r2SCAN gives V_Hf^{0} (site 1 of 2) in hafnium zirconium molybdenum carbide Hf2Zr2MoC5 in No. 160 (30-atom cell) (remark: doubtful: the cells may differ in a second way, such as a distortion that only some of them made, so their differences needn't come from the stated change) a greatest distance moved by any host atom of 0.197 angstrom.
HSE06 gives InGa3Al6As6Sb4 in No. 5 a mean bond length at the Ga site for 4-fold coordination of 2.495 angstrom and a mean bond length at the In site for 4-fold coordination of 2.632 angstrom.
r2SCAN predicts that Sn2Si5C in No. 8 has an a of 12.58 angstrom, a lattice constant b of 3.871 angstrom, a length of lattice vector c of 6.746 angstrom, a ρ_calc of 3.993 g/cm3, an average nearest-neighbor distance ⟨d_NN⟩ of 2.202 angstrom and a lattice parameter β (conventional cell) of 99.26 deg.
PBEsol gives the La-Ir-Sn compound LaIrSn3 in No. 107 a lowest zone-center optical phonon frequency (negative if imaginary) of 61.79 1/cm.
r2SCAN gives Pt_Au in Y-Rh-Au-Ag compound YRhAuAg in No. 47 (1 in 8) an a of 3.988 angstrom, a lattice constant b of 4.092 angstrom, a length of lattice vector c of 4.420 angstrom, a mean dopant-site bond length (CN = 12) of 2.927 angstrom and a volumetric strain based on volume per atom of -0.656 %.
r2SCAN gives the gadolinium scandium germanide GdScGe in No. 139 a theoretical band gap of 0.00 eV.
r2SCAN predicts that PbSn2SSe2 in No. 69 has a shear modulus (VRH average) of 26.08 GPa, a Young's modulus (Voigt–Reuss–Hill average) of 67.38 GPa, an elastic tensor component C11 of 94.96 GPa, an elastic tensor component C12 of 54.52 GPa, an elastic tensor component C13 of 13.49 GPa and an elastic tensor component C33 of 133.2 GPa.
LDA gives the La-In compound La4In3 in No. 148 (remark: doubtful: it includes the strain energy of another functional's geometry) a formation enthalpy of -0.45 eV per atom.
r2SCAN+SOC gives the W-Pd-Ag compound WPd2Ag in No. 123 an average DOS within approximately ±0.4 eV of the Fermi level of 0.517 states/eV per atom.
r2SCAN gives the rubidium molybdenum selenide Rb3MoSe4 in No. 217 a maximum atom-resolved spin moment of 0.845 μ_B.
HSE06 predicts that a (100) slab of vanadium oxide V2O3 in No. 12 (5.0 Å film) (remark: doubtful: it includes the strain energy of another functional's geometry) has a surface energy of 0.89 J/m².
PBEsol predicts that the Y2Mo2Ge2C(100) surface in No. 12 (9.2 Å film) has a surface energy of 2.46 J/m².
PET-OMat-S (machine-learned potential) gives the Mo-Ag compound Mo5Ag2 in No. 139 a compression modulus of 162 GPa.
HSE06 predicts that Te substituting for Se in Na2H4NiSe2O10 in P-1 (1 in 4) has an a of 5.574 angstrom, a lattice constant b of 6.031 angstrom, a length of lattice vector c of 7.318 angstrom, a mean dopant-site bond length (CN = 4) of 1.812 angstrom and a volumetric strain based on volume per atom of 2.280 %.
MACE-MPA-0 (machine-learned potential) predicts that a neutral V vacancy (site 3 of 3) in a sheet of WV3Se8 (36-atom cell, from the pure elements) has an E_f of 3.50 eV.
r2SCAN gives the (100) surface of HfNbAu in P4/nmm (8.5 Å film) an average nearest-neighbor distance ⟨d_NN⟩ of 2.763 angstrom, an extent of the slab's atomic coordinates along the surface normal of 6.913 angstrom and a closest atom–atom distance of 2.690 angstrom.